In2NCl (space group Pmn21) was studied in PBE+D3(BJ), where its mean atomic volume equals 24 Å3/atom.
Within PBE, NbMnGe4 (space group C2/m) is found to have a mean atomic volume of 16 Å3/atom.
PdNiGe2 (space group Pmn21) was studied in PBEsol, where its mean atomic volume equals 15 Å3/atom.
Within PET-OMat-S (machine-learned potential), CaZrPt6 (space group P4/mmm) is found to have a mean atomic volume of 17 Å3/atom.
ordered Ta0.5Nb0.5P (space group Cm) was studied in PET-OMat-S (machine-learned potential), where its mean atomic volume equals 16 Å3/atom.
Within PBE+D3, BaSr3Hg2Bi4 (space group Cm) is found to have a mean atomic volume of 37 Å3/atom.
ordered Ge0.5Si0.5O2 (space group Cmmm) was studied in r²SCAN, where its mean atomic volume equals 9 Å3/atom.
Within PBEsol, NaPO2 (space group Imm2) is found to have a mean atomic volume of 15 Å3/atom.
Within r²SCAN, Nb2Cd3SbP3 (space group R3m) is found to have a mean atomic volume of 24 Å3/atom.
Within PBE, TaNbC2 (space group P-6m2) is found to have a mean atomic volume of 12 Å3/atom.
Within MACE-MPA-0 (machine-learned potential), TaWMo (space group P3m1) is found to have a mean atomic volume of 17 Å3/atom.
Within MACE-MPA-0 (machine-learned potential), TiIrO4 (space group Cmmm) is found to have a mean atomic volume of 11 Å3/atom.
MoWSi2O8 (space group Immm) was studied in PET-OMat-S (machine-learned potential), where its mean atomic volume equals 10 Å3/atom.
Within PET-MAD-S 1.6 (machine-learned potential), zinc-blende BeTe is found to have a mean atomic volume of 23 Å3/atom.
Within PBE, SnSi3CGe3 (space group Cm) is found to have a mean atomic volume of 20 Å3/atom.
Within PBEsol, NaLiH4N2 (space group Fdd2) is found to have a mean atomic volume of 9 Å3/atom.